Simulation summary

Task: estimate the DFT-HSE06 result for a sodium atom occupying a magnesium lattice site complexed with a lithium atom occupying a magnesium lattice site in MgO (Fm-3m) (charge -1, spin 1/2, about Cs symmetry, nucleus: Na with 6 O at 2.20 to 2.26 Å, part of the defect, 2.26 Å from the atom with the most spin) (remark: HSE06, which gave the structure, may spread the hole too far).
Answer: ²³Na NQCC 2.76 MHz, asymmetry of the EFG tensor 0.03, Voronoi spin population of the atom 0.001 electrons and s contribution to the site's PAW-sphere spin magnetisation -0.001 electrons

Q: What does DD-PBE0 on HSE06 geometries give for a sodium interstitial defect complexed with a sulfur atom occupying an oxygen lattice site in quartz (SiO2) (P3_221) (charge 0, spin 1/2, about C1 symmetry, nucleus: Na with 5 O at 2.17 to 2.59 Å and 1 S at 2.69 Å, part of the defect, 2.85 Å from the atom with the most spin)?
A: The ²³Na NQCC is -5.07 MHz and the Voronoi spin population of the atom is 0.002 electrons.

Task: estimate the DD-PBE0 on HSE06 geometries result for Na on C's site in C (Fd-3m) (charge -1, spin 1, about C2v symmetry, nucleus: Na with 12 C at 1.87 to 2.57 Å, part of the defect, 1.87 Å from the atom with the most spin).
Answer: ²³Na NQCC -9.13 MHz and Voronoi spin population of the atom 0.102 electrons